[r²SCAN] BaAu2O2 in I41/amd, tetragonal: average volume per atom = 19 Å³ per atom
[r2SCANh] Bi12In19IrO48 in P1: E_f = -1.5 eV per atom
[r²SCAN] Lu4Cu3Ag in Im-3m, cubic: average volume per atom = 20 Å³ per atom
[r²SCAN] LiGd2SiB3O10 in P-1: computed E_g = 4.5 eV
[r²SCAN] Ba2MoO5 in Pnma, orthorhombic: ρ = 6.12 g/cc, E_hull (compound itself excluded from the hull) = -31 meV atom⁻¹, crystal binding energy relative to isolated atoms = 5.81 eV per atom
[r2SCAN+D4] Ta5Se2 in I4/mmm, tetragonal: ρ = 13.27 g/cc, E_hull (compound itself excluded from the hull) = 1 meV atom⁻¹, total density of states (TDOS) at E_F = 0.62 per eV per atom
[r2SCAN+rVV10] Li4CdSi2Te3Se4 in C2: magnetic moment = 0.0 μ_B/atom
[r2SCAN+rVV10] Tl2WO4 in P212121: average volume per atom = 19 Å³ per atom
[r²SCAN] Ce7Y2Pt2Pa2O24 in Imm2, orthorhombic: shear modulus μ = 73 GPa, modulus of elasticity = 194 GPa
[r²SCAN] Sc12Hf11WN24 in P-6m2, hexagonal: bulk modulus = 251 GPa
[r2SCAN, against HSE06's band edges] PbSi2O5 in P21/c, monoclinic, N substitutional on O: acceptor energy level E_A measured from the top of the valence band = 1.80 eV, depth of the deepest N level = 1.80 eV
[r2SCAN+rVV10] NaSrAlH2F4 in P3, trigonal: ρ = 3.43 g/cc, E_hull (compound itself excluded from the hull) = 35 meV atom⁻¹, crystal binding energy relative to isolated atoms = 4.37 eV per atom
[the study of adsorption in HSE06 (starting from r2SCAN's structures)] SmTaON2 in Pmn21, orthorhombic, (010) facet: ΔE_ads(CO) at the HSE06 level = -1.08 eV
[r²SCAN] LiAgZn4Al2O8 in Pc, (11-1) surface (remark: may be polar): surface energy γ = 1.0 J m⁻²
[r²SCAN] ZrAgHg in Pnma: E_f = -0.1 eV per atom
[r²SCAN] MgZrAs2 in P63mc, hexagonal: average volume per atom = 21 Å³ per atom
[r2SCAN (on a learned potential's structures, which DFT didn't relax again where its forces were small, with any size correction from that potential's own relaxations)] Li2SbF5 in Cm, monoclinic: E_m(V_F) along the lowest-barrier path = 0.58 eV
[the study of a defect (r2SCAN, along one configuration coordinate)] ordered Hf0.5Zr0.5OS in P21, monoclinic, N substitutional on O: width of the acceptor-related luminescence band at room temperature = 0.45 eV, Huang–Rhys parameter S of the defect center = 16.0
[r²SCAN] Y2AgGa in Fm-3m, cubic, (110) facet: surface energy γ = 1.1 J m⁻²
[PBEsol] BaThCuZnSi2 in P3m1, trigonal: mean energy for a set of vacant lattice sites = 1.94 eV
[r2SCAN+rVV10] NaTa4Ni20Cu4Te4 in I4/mmm, tetragonal: magnetic moment = 0.0 μ_B/atom
[HSE06] Pb2ZnSeF4 in Pmn21, orthorhombic: computed minimum direct energy gap = 3.15 eV, computed fundamental gap including spin–orbit effects = 3.00 eV
[r2SCAN+rVV10] BiZnInOF6 in P21/c, monoclinic: E_f = -2.5 eV per atom
[r2SCAN+rVV10] BaB2O4 in R-3, rhombohedral: magnetic moment = 0.0 μ_B/atom
[r²SCAN] V10Re3Fe3Sb2 in I4/mmm, tetragonal: ρ = 9.17 g/cc, E_hull (compound itself excluded from the hull) = 74 meV atom⁻¹, crystal binding energy relative to isolated atoms = 5.14 eV per atom, total density of states (TDOS) at E_F = 0.56 per eV per atom
[r²SCAN] ScHfPt2 in Fm-3m, cubic, (331) facet: WF = 3.5 eV
[r²SCAN] WIr in Pmma, orthorhombic, (001) facet (remark: on the W side of (001), O next to W, H to Ir and W): r2SCAN H2O* dissociation barrier = 0.31 eV, r2SCAN transition-state energy for H2O dissociation = -0.64 eV, adsorption energy ΔE_ads of H2O dissociated into neighboring fragments, calculated with r2SCAN = -1.92 eV
[r²SCAN] MoTcGe2Si2 in P21/c, monoclinic: shear modulus μ = 104 GPa, modulus of elasticity = 264 GPa
[r²SCAN] Tl2MoO6 in C2/c, monoclinic: ρ = 8.39 g/cc, E_hull (compound itself excluded from the hull) = 9 meV atom⁻¹, crystal binding energy relative to isolated atoms = 4.33 eV per atom
[r2SCAN with spin-orbit coupling] CsPt2Te3 in R-3m: E_inv (r2SCAN, negative for inverted bands) = 0.59 eV
[r2SCAN+rVV10] zinc-blende ZnS: shear modulus μ = 35 GPa, modulus of elasticity = 93 GPa [measured: shear modulus = 33 GPa (cubic, polycrystal, 293 K), Young's modulus = 74.5 GPa (Cleartran grade)]
[r²SCAN] Li2ThTe3 in Fddd, orthorhombic, (010) facet: ionization potential (IP) = 5.2 eV